Calculated properties

gas-phase dissociation SeMe(NEt2) → Se(NEt2) + CH3; r²SCAN-D4//ωB97X-D3(BJ) (remark: not checked against measurements); ΔE$_{diss}$(0 K): 1.94 eV
gas-phase dissociation IrCp(vtms)(CO) → Ir(vtms)(CO) + Cp, vtms: vinyltrimethylsilane; PBE0-D3(BJ)//ωB97X-D3(BJ) (remark: not checked against measurements); ΔE$_{diss}$(0 K): 4.07 eV
gas-phase dissociation TaCl3(OiPr)2 → TaCl3(OiPr) + OiPr; PBE0-D3(BJ)//ωB97X-D3(BJ) (remark: not checked against measurements); ΔE$_{diss}$(0 K): 4.21 eV
cleavage of the Mn(CO)5–SiH3 bond in gas-phase Mn(SiH3)(CO)5; ωB97M-V//ωB97X-D3(BJ) (remark: not checked against measurements); ΔE$_{diss}$(0 K): 2.69 eV
gas-phase dissociation CrO2H(OiPr) → CrO2H + OiPr; CCSD(T)//ωB97X-D3(BJ) (remark: not checked against measurements; some of this molecule's thresholds have a large triples correction); ΔE$_{diss}$(0 K): 4.21 eV
the gas-phase dissociation PCl2(hmds) → PCl(hmds) + Cl, hmds: bis(trimethylsilyl)amido; r²SCAN-D4//ωB97X-D3(BJ) (remark: not checked against measurements); ΔE$_{diss}$(0 K): 3.31 eV
gas-phase dissociation InH(NMe2)2 → In(NMe2)2 + H; CCSD(T)//ωB97X-D3(BJ) (remark: not checked against measurements); ΔE$_{diss}$(0 K): 2.97 eV
gas-phase dissociation MnCp(CO)2(NH3) → MnCp(CO)(NH3) + CO; r²SCAN-D4//ωB97X-D3(BJ) (remark: not checked against measurements; the double hybrid and the other functionals disagree; a ground state's spin is unsure); ΔE$_{diss}$(0 K): 2.07 eV